When the (1 0 0) surface plane of AgV$_{2}$O$_{6}$ (P$\bar{1}$) is calculated with r2SCAN, the surface formation energy is 0.57 J m-2.
We ran r²SCAN+rVV10 on the (1 1 0) surface plane of Cs$_{2}$PbTe$_{3}$ (C2/m) and found that its surface formation energy is 0.19 J m-2.
We ran r2SCAN on the (0 1 1) surface plane of BaAg$_{2}$SnTe$_{4}$ (I222) (remark: perhaps lowered by a distortion) and found that its surface formation energy is 0.30 J m-2.
We ran r2SCAN on the (10$\bar{1}$1) surface plane of Pt$_{3}$Te$_{2}$ (R32) and found that its surface formation energy is 0.61 J m-2.